{"formula": "α-cristobalite SiO2(101) with 4.9 single silanols per nm²", "case": "band of the Si-O stretch of OH bonded to Hf and Si (one mode per cell) at the reacting site before the step O-HfI3* + H → O-HfI2* + HI (earlier: HfI4 binds at O-H and loses I as HI), 1.6 nm² cell", "xc": "DFT-PBEsol", "remark": "not checked against measurements; less sure, as it couples to atoms that were held; rough, from few k-points", "IR intensity per cell summed over both in-plane directions [km/mol]": 400}
{"formula": "the reaction Al(C2H5)3* + ZrCpCl3* → Al(C2H5)3Cl* + ZrCpCl2* on Al-terminated D023-ZrAl3(110)", "xc": "rev-vdW-DF2", "breaking Zr-Cl bond distance at the TS [angstrom]": 3.74, "Al-Cl separation at the saddle point for the nascent bond [angstrom]": 2.67, "ν_imag of the transition state (magnitude, slab frozen) [cm^-1]": 86, "net QTAIM charge on the adsorbate in the transition state [e]": -1.51, "ZPE(TS) − ZPE(reactant state) [eV]": -0.01}
{"formula": "amorphous 1:4:1 indium-gallium-zinc oxide", "case": "Ga atom (bonded to 4 O; 3.06 Å from the defect) at an O vacancy (charge +2; the missing O was bonded to 2 In and 1 Ga; nearest metals In at 2.3 Å, Ga at 2.7 Å, In at 2.8 Å, Ga at 3.1 Å and Ga at 3.3 Å)", "xc": "LAK on r²SCAN geometries", "remark": "such values missed their lab check; a learned potential made the glass", "C_Q(⁷¹Ga) [MHz]": 15.8}
{"formula": "otherwise unpassivated AlAs(110) surface", "case": "reaction AsH2* → AsH* + H* (decomposition of an adsorbed fragment; the group's H moves to a surface As atom that is three or more bonds from its site) at two bonded surface atoms (Al-AsH2 and As-H), A = 1.36 nm² per surface cell", "xc": "transition-state theory on r²SCAN+rVV10", "remark": "this method missed its lab check on barriers; a lower path may exist", "log₁₀ of the first-order rate constant for barrier crossing at 400 °C, in s⁻¹": 1.9, "log₁₀ of the first-order rate constant for barrier crossing at 550 °C, in s⁻¹": 3.8, "log₁₀ of the first-order rate constant for barrier crossing at 700 °C, in s⁻¹": 5.1}
{"formula": "In2O3 (Ia-3) with I on 1.04% of the O sites (4.8×10²⁰ cm⁻³)", "case": "periodic array of neutral dopants, at the undoped r2SCAN lattice, no spin-orbit coupling", "xc": "TASK on r²SCAN geometries", "remark": "not checked against measurements", "calculated second-lowest gap impurity band, mean position relative to the valence band maximum [eV]": 0.53, "calculated minimum energy of the second-lowest defect band within the gap, measured from the valence-band edge [eV]": 0.52, "calculated E_top of the second-lowest in-gap impurity band − E_VBM [eV]": 0.54, "filled fraction of the second-lowest in-gap dopant band [%]": 100, "I projection of the second impurity band up from the bottom of the gap [%]": 22, "fraction on the neighbours of I of the second-lowest impurity band in the gap [%]": 3}
{"formula": "the reaction Rh(hfac)(CO)2* + O* → Rh(hfac)(CO)* + CO2* on Rh(211) precovered with 5.6 O per nm²", "case": "1.78 nm² cell, hfac: hexafluoroacetylacetonate", "xc": "harmonic transition-state theory on rev-vdW-DF2", "remark": "this method missed its lab check on clean surfaces' barriers; the layer rearranges into a higher form than its reference, and a lower one may exist; the barrier may be too high, as the path starts above the reactants' lowest state; the barrier may be too low, as DFT didn't follow the whole path; may be too fast, as any rise to the separated fragments isn't counted", "base-10 logarithm of the per-site forward rate constant in s⁻¹ at 200 °C and unit coverages": -3.3, "base-10 logarithm of the per-site forward rate constant in s⁻¹ at 300 °C and unit coverages": -0.5, "base-10 logarithm of the per-site forward rate constant in s⁻¹ at 400 °C and unit coverages": 1.5}
{"formula": "m-HfO2", "case": "Be(Hf) center", "xc": "DD-RSH-CAM", "remark": "this charge state isn't settled", "displacement of Be from the lattice site in charge state +2 [angstrom]": 1.11}
{"formula": "zinc-blende Si0.5Ge0.5", "sg": "F-43m", "case": "Co(Si) center, an ordered alloy, charge -2, spin 3/2, about Td symmetry, nucleus: Ge with 1 Co at 2.36 Å and 3 Si at 2.39 Å, 2.36 Å from the atom with the most spin, mean of 4 alike", "xc": "DFT-HSE06", "remark": "the isotropic part lacks core polarization", "a_iso(⁷³Ge) [MHz]": -5.72, "b(⁷³Ge) (hyperfine tensor with A∥ = a + 2b) [MHz]": -0.12}